Calculated properties

r²SCAN gives Au2 Ge2 Sr1 (I4/mmm, tetragonal) an Au quadrupolar coupling constant C_Q (absolute value) of 44.3 MHz and a frequency of the uppermost Au NQR line of 22.1 MHz.